Simulation summary

HISS run on copper(I) dicyanamide (No. 63), +2% biaxial strain parallel to (010), zero out-of-plane strain finished: computed minimum vertical band gap = 4.660 eV
MACE-MPA-0 (machine-learned potential) run on hcp cadmium, uniaxial strain ε = -2.25% along [11-20] finished: min. optical phonon freq. at Γ (imag. as negative) = 28.87 cm^-1
AM05 run on AuNb2C (No. 166), +1% (10-10) biaxial strain finished: DOS within ~0.2 eV of E_F = 0.501 states/eV per atom, average v_F = 4.713 10⁵ m/s
AM05 run on Ti2ZnN (P63/mmc), +2% biaxial strain in the (0001) plane finished: computed energy gap = 0.00 eV
GGA-PBEsol run on Al3Pt4La (No. 166) finished: formation energy from the elements = -1.07 eV/atom
PET-OMat-S (machine-learned potential) run on SnZn2Hf2 (No. 65) finished: mean atomic volume = 18.8 Å3/atom
HISS run on ordered Sn0.5Si0.25Ge0.25O2 (No. 119) finished: computed minimum vertical band gap = 5.173 eV, harmonic average of the effective mass of holes over crystal directions = 3.226 m_0, isotropic shear modulus μ (Hill approximation) = 92.66 GPa, E_Hill = 247.0 GPa, C11 = 427.2 GPa, C12 = 110.5 GPa
DFT-LDA run on CuCa2SrN (No. 123) finished: DOS within ~0.2 eV of E_F = 0.582 states/eV per atom
HSE06 hybrid DFT run on ZnLiY4 (No. 123) finished: DOS within ~0.2 eV of E_F = 0.777 states/eV per atom, isotropic shear modulus μ (Hill approximation) = 30.69 GPa, E_Hill = 74.21 GPa, C11 = 80.67 GPa, C12 = 26.21 GPa, C13 = 24.62 GPa
GGA-PBEsol run on orthorhombic perovskite yttrium indium oxide finished: computed minimum vertical band gap = 2.774 eV
TM run on Sn2Mg2Sr (No. 139) finished: mean atomic volume = 27.3 Å3/atom
GGA-PBEsol run on wolframite-type ScTaO4 (P2/c) finished: ε_s = 23.7
OFR2 run on NbHfN2 (No. 59) finished: DOS within ~0.2 eV of E_F = 0.329 states/eV per atom
GGA-PBEsol run on TlMgBiBr6 (P312) (remark: without LO-TO splitting) finished: maximum zone-center phonon frequency (no LO-TO splitting) = 233 cm^-1
PET-OMAD-S (machine-learned potential) run on Zr5TaSi4 (P4/m) finished: isotropic shear modulus μ (Hill approximation) = 77.52 GPa, E_Hill = 194.3 GPa, C11 = 245.3 GPa, C12 = 80.06 GPa, C13 = 91.03 GPa, C33 = 177.8 GPa
r2SCAN meta-GGA run on LuAc3O6 (No. 8) finished: isotropic shear modulus μ (Hill approximation) = 36.53 GPa, E_Hill = 95.48 GPa, highest Gamma-point phonon wavenumber of the calculated cell = 543.3 cm^-1, excess enthalpy over a mechanical mixture of P-3m1 Ac2O3 and P-3m1 Lu2O3 = 54.58 meV/atom, polycrystalline Poisson's ratio ν (Hill average) = 0.307, longitudinal acoustic velocity (polycrystalline average) = 3.799 km s⁻¹
r2SCAN meta-GGA run on AlScLi2O4 (No. 121) finished: average lattice thermal conductivity at 300 K = 15.78 W m⁻¹ K⁻¹, 300 K lattice thermal conductivity (LTC) transverse to the c axis = 17.65 W m⁻¹ K⁻¹, c-axis lattice thermal conductivity at 300 K = 12.03 W m⁻¹ K⁻¹, isotopically pure lattice thermal conductivity κ_pure at 300 K, averaged over x, y and z = 15.85 W m⁻¹ K⁻¹
HSE06+D3(BJ) run on ordered Hf0.5Ti0.5Se3 (No. 6) finished: computed minimum vertical band gap = 0.846 eV
rev-vdW-DF2 run on gallium(II) sulfide (No. 166), +2.25% [1-100]/[0001] shear strain finished: energy difference ΔE with respect to the unstrained lattice = 0.317 meV/atom, shear stress σ_s = 0.195 GPa
r2SCAN meta-GGA run on FeBaO3 (No. 221), -0.75% (001) biaxial strain (remark: without LO-TO splitting) finished: maximum zone-center phonon frequency (no LO-TO splitting) = 460 cm^-1
r2SCAN meta-GGA run on Al3Cu2IrY3 (No. 189) finished: formation energy from the elements = -0.64 eV/atom
GGA-PBEsol run on Ga3Ru4Mn (No. 166) (remark: not the ground state) finished: formation energy from the elements = -0.27 eV/atom
GGA-PBEsol run on CdGaInO4 (No. 160) finished: computed minimum vertical band gap = 0.673 eV
HSE06+D3(BJ) run on ordered Si0.25Ge0.75S2 (No. 1) finished: computed energy gap = 3.44 eV
LC-ωPBE run on ordered MgScMo0.5W0.5O4 (No. 12) (remark: not the ground state) finished: mean atomic volume = 11.8 Å3/atom
r2SCAN meta-GGA run on VZn3Cu2 (P4/mmm) finished: bulk resistivity × MFP, c direction = 12.73 10⁻¹⁶ Ω m²
r2SCAN meta-GGA run on Mg2BaPAs (No. 156) finished: formation energy from the elements = -1.14 eV/atom
GGA-PBEsol run on Ba2Au3Si (Pmm2) finished: formation energy from the elements = -0.63 eV/atom
WC run on dimanganese nitride (No. 194) finished: DOS within ~0.2 eV of E_F = 0.854 states/eV per atom
r2SCAN meta-GGA run on Au2BaSiTe3Se (No. 8), at the lattice parameters of BaAg2SiTe3Se finished: computed energy gap = 0.00 eV
HSE06 hybrid DFT run on NbTi5 (No. 191) finished: formation energy from the elements = 0.05 eV/atom
rVV10 run on HgAt2 (No. 137) finished: isotropic shear modulus μ (Hill approximation) = 5.49 GPa, E_Hill = 14.97 GPa, C11 = 30.07 GPa, C12 = 9.91 GPa, C13 = 16.01 GPa, C33 = 20.44 GPa